Q: What does SevenNet-0 (machine-learned potential) give for a two-dimensional crystal of LaLu₃Te₁₂ (remark: doubtful: the cell and its end members may not have kept one structure)?
A: The mixing enthalpy ΔH_mix with respect to LaTe₃ and LuTe₃ in the same 2D structure is 5.538 meV per atom.